Simulation summary

Within TASK, O-vacancy defect near the interface of an amorphous HfO$_2$ film on amorphous In$_3$GaZn$_2$O$_8$ (d = 4.4 Å from interface 1 into a-HfO$_2$, local coordination 3 × Hf) (remark: one site in one model; one charge is only metastable; the glass itself may hold the carrier; the same calculation in HSE06 missed its lab check) is found to have a transition level above valence band of amorphous In3GaZn2O8 (+1/0) of 2.49 eV.
Within r²SCAN, an O vacancy near the interface of amorphous Al2O3 on amorphous In3GaZn2O8 (0.4 Å into the amorphous Al2O3 from interface 2, at a site bonded to 2 Al + 2 Zn) (remark: one site in one model; one charge is only metastable; a lower structure may be missing; the same calculation in HSE06 missed its lab check) is found to have a transition level above valence band of amorphous In3GaZn2O8 (+2/+1) of 3.35 eV and a transition level above valence band of amorphous In3GaZn2O8 (+2/0) of 2.34 eV.